Compound & Symmetry & Functional & Quadrupole coupling size (I) [MHz] & Highest NQR line (I) [MHz] & Field gradient Vzz (Cl) [×10²¹ V/m²] & Field gradient's asymmetry (Cl) & Quadrupole coupling size (Cl) [MHz] & Highest NQR line (Cl) [MHz] \\
\hline
Cs2IrI2Cl4 & I4/mmm & r²SCAN+rVV10 & 991 & 297 & 20.5 & 0.05 & 40.5 & 20.2 \\